{"compound": "cubic InAs", "space_group": "F4̄3m, no. 216", "system": "Y replacing In", "method": "DD-RSH-CAM", "remark": "this method missed its lab check", "only stable charge state [e]": 0.00}
{"compound": "cubic GaAs", "system": "Er replacing Ga", "method": "r2SCAN with HSE06 band edges", "only stable charge state [e]": 0.00}
{"compound": "CuAu-I Ga₀.₅Al₀.₅As", "system": "Er replacing Al, atomically ordered alloy", "method": "r2SCAN with HSE06 band edges", "only stable charge state [e]": 0.00}
{"compound": "α-GeTe", "space_group": "R3m", "system": "vanadium (V, which isn't a vacancy) on Ge's site", "method": "HSE06", "remark": "this method missed its lab check", "only stable charge state [e]": 0.00}
{"compound": "zinc-blende InP", "space_group": "F-43m", "system": "As on P's site", "method": "DD-RSH-CAM", "only stable charge state [e]": 0.00}